Calculated properties

Crystal, Symmetry, Theory, Atomisation energy per atom calculated with diffusion QMC [eV per atom]
Sb(TeO3)Cl, "R32, no. 155", diffusion Monte Carlo on cohesion (with LDA's fixed nodes), 3.44